Computed values

We ran PBEsol on Ga2InFe6Ti3 (Immm, #71) and found that its E_mix (ref. TiFe2In and TiFe2Ga, both Fm-3m) is 9.457 meV atom⁻¹, its Poisson's ratio νH in the Hill approximation is 0.280, its longitudinal wave speed cL in a polycrystal is 6.452 km s⁻¹, its isotropic aggregate VS is 3.569 km s⁻¹ and its Debye characteristic temperature from elastic data is 511.3 K.